Au [Fm-3m], in shear on (111) along [-1-12], other stresses relaxed by DFT (r2SCAN) (remark: past the first instability in r2SCAN) -> separation of the neighboring gold atoms pulled apart most when sheared to 10.5% strain 3.032 Å, separation of the neighboring gold atoms pulled apart most when sheared to 12.2% strain 3.060 Å, separation of the neighboring gold atoms pulled apart most when sheared to 14% strain 3.089 Å, separation of the neighboring gold atoms pulled apart most when sheared to 15.7% strain 3.115 Å, separation of the neighboring gold atoms pulled apart most when sheared to 17.5% strain 3.146 Å, separation of the neighboring gold atoms pulled apart most when sheared to 21% strain 3.206 Å